Calculated properties

Sr2IrGa2 (space group #12), neutral strontium-site vacancy (next to 5 Ga and 3 Ir), 30-atom host supercell, chemical potentials taken from the elemental phases
functional: r2SCAN+SOC
remark: doubtful: it includes the strain energy of another functional's geometry
defect formation energy: 2.37 eV

Y8CP3Se3 (space group #166), neutral native carbon interstitial, 30-atom host supercell, chemical potentials taken from the elemental phases
functional: HSE06
remark: doubtful: it includes the strain energy of another functional's geometry
defect formation energy: -0.38 eV

LaAlTa2O8 (space group Cm), neutral Ta vacancy (site 1 of 2), 24-atom cell, from the pure elements
functional: r2SCAN
remark: doubtful
defect formation energy: 15.53 eV

ordered InAs0.2Sb0.8 (space group #12), neutral antimony-site vacancy (site 2 of 2), 30-atom host supercell, chemical potentials taken from the elemental phases
functional: SOGGA
remark: doubtful: it includes the strain energy of another functional's geometry
defect formation energy: 0.79 eV

InGa5TeSe5, neutral gallium-site vacancy (site 4 of 5) in a sheet, 36-atom host supercell, chemical potentials taken from the elemental phases
functional: PET-OMat-S (machine-learned potential)
defect formation energy: 2.36 eV

MgCd4Zn3S8 (space group #6), neutral cadmium-site vacancy (site 4 of 4), 32-atom host supercell, chemical potentials taken from the elemental phases
functional: SOGGA
remark: doubtful: it includes the strain energy of another functional's geometry
defect formation energy: 4.11 eV

InAl6P4As3 (space group #160), neutral arsenic-on-aluminum antisite defect (site 3 of 6), 42-atom host supercell, chemical potentials taken from the elemental phases
functional: LDA
remark: doubtful: it includes the strain energy of another functional's geometry
defect formation energy: 2.38 eV

NbWS2Se2 (space group #156), neutral selenium-site vacancy (site 4 of 4), 48-atom host supercell, chemical potentials taken from the elemental phases
functional: rVV10
defect formation energy: 2.03 eV